TaNb5S6 (P-31m), +3% biaxial strain in the (0001) plane, other dimensions held
functional: HSE06
calculated energy band gap: 0.00 eV

MgGa2SiN4 (I-42m, no. 121), -3% biaxial strain parallel to (001)
functional: r²SCAN
energy difference ΔE with respect to the unstrained lattice: 16.19 meV atom⁻¹
average in-plane stress (tensile positive): -7.992 GPa

Rb2PdSe2 (Immm, no. 71)
functional: r²SCAN
volume per atom: 29.6 Å³/atom

FeAl (Imma), +3% biaxial strain in the (001) plane
functional: r²SCAN
lattice constant a: 3.228 Å
b-axis lattice constant: 4.132 Å
cell length c: 7.951 Å
crystallographic density Dx: 5.187 g/cc
nearest-neighbor distance averaged over all atoms: 2.490 Å
min. Fe–1NN distance: 2.408 Å
observed: unstrained FeAl (Pm-3m): density = 5.56 g/cm³